Simulation summary

* wurtzite GaN in P63mc, Sn on Ga's site next to a vacancy of N, charge +1, spin 1/2, about C1 symmetry, nucleus: Ga with 4 N at 1.94 to 1.96 Å, 5.18 Å from the atom with the most spin: DD-PBE0 on HSE06 geometries quadrupole coupling eQVzz/h of ⁶⁹Ga 7.88 MHz, net spin on the atom (in its Voronoi cell) 0.008 electrons